rev-vdW-DF2 gives the CH3C(O)2CHC(CH3)O + O → CH3C(O)2CHC(CH2)O + OH reaction with all species adsorbed on Mo(111) (remark: not checked against measurements) a reaction energy (each species adsorbed separately) of 0.27 eV.
optB88-vdW//rev-vdW-DF2 gives the dissociation of adsorbed CH3C(C)CHC(C)CH2 into adsorbed CH3C(C)CHC(C)CH and H on Ru(0001) (remark: not checked against measurements) a reaction energy (each species adsorbed separately) of 0.30 eV.